{"formula": "spinel cobalt orthogermanate", "xc": "r²SCAN+U", "energy separation to the next valence band of the same spin [eV]": 0.12}
{"formula": "Tl₄Y₃US₈ (thallium yttrium uranium sulfide)", "sg": "R3̄m", "xc": "r²SCAN+rVV10", "energy separation to the next valence band of the same spin [eV]": 0.08}
{"formula": "BaEr₂CoO₅ (barium erbium cobalt oxide)", "sg": "Pnma", "xc": "r²SCAN+U", "energy separation to the next valence band of the same spin [eV]": 0.00}
{"formula": "SrIn₂PaCl₈ (strontium indium protactinium chloride)", "sg": "Pmmm", "xc": "r²SCAN+rVV10", "energy separation to the next valence band of the same spin [eV]": 0.58}
{"formula": "graţianite (Bi₂MnS₄)", "xc": "r²SCAN", "energy separation to the next valence band of the same spin [eV]": 0.10}
{"formula": "Cs₂Ni₂Mo₃O₁₂ (cesium nickel molybdenum oxide)", "sg": "P2₁3", "xc": "r²SCAN+U", "energy separation to the next valence band of the same spin [eV]": 0.00}
{"formula": "perovskite gadolinium indate", "xc": "r²SCAN", "energy separation to the next valence band of the same spin [eV]": 0.05}
{"formula": "monoclinic nickel tungstate", "xc": "r²SCAN+U", "energy separation to the next valence band of the same spin [eV]": 0.00}
{"formula": "TlMgUBr₆ (thallium magnesium uranium bromide)", "sg": "P3̄1c", "xc": "r²SCAN+U", "energy separation to the next valence band of the same spin [eV]": 0.00, "energy offset to the valence-band maximum of the other spin channel [eV]": 1.78}
{"formula": "Rb2Os3TaO12", "sg": "R-3m", "xc": "r²SCAN", "energy separation to the next valence band of the same spin [eV]": 0.01}
{"formula": "AgTiTeO₆", "sg": "C2/c", "xc": "r²SCAN", "energy separation to the next valence band of the same spin [eV]": 0.00}
{"formula": "K₂HgF₅ (potassium mercury fluoride)", "sg": "C2/c", "xc": "r²SCAN", "energy separation to the next valence band of the same spin [eV]": 0.21}